Computed values

- ilmenite-type MnGeO3 (space group R-3), -3.6% uniaxial strain along [0001], other dimensions held: DFT (PBEsol) energy difference ΔE with respect to the unstrained lattice 10.83 meV atom⁻¹, uniaxial stress (+ tensile, − compressive) -9.382 GPa
- W3MoS7Te, sheet, -1.2% biaxial strain in its plane: r2SCAN meta-GGA (remark: doubtful) conduction band minimum below the vacuum level 3.55 eV
- WZrC₂ (space group #156): MACE-MPA-0 (machine-learned potential) heat of formation -0.01 eV per atom
- HfSi₂Ge₃ (space group #8): DFT (PBE) lowest zone-centre optic mode frequency (negative when imaginary) -82.66 1/cm